Task: estimate the HSE06 on r2SCAN geometries result for the γ-line for a rigid shift of 1/2[1-10] on the (111) plane of AsIn in #216 (in the shuffle set, under 2% compressive biaxial strain in the plane) (remark: not checked against measurements; the cell has little or no gap).
Answer: unstable stacking fault energy (relaxed only along the normal) 854 mJ/m²

Task: estimate the LDA on r2SCAN geometries result for slip by [100] on (001) in NiSi2 in Fm-3m (between atomic planes 1.39 Å apart, under 2% compressive biaxial strain in the plane) (remark: not checked against measurements).
Answer: unstable stacking fault energy (relaxed only along the normal) 1681 mJ/m²